Mn3Rh2Pt (space group P-3m1, No. 164) by PET-OMat-S (machine-learned potential) -> bulk elastic modulus 152 GPa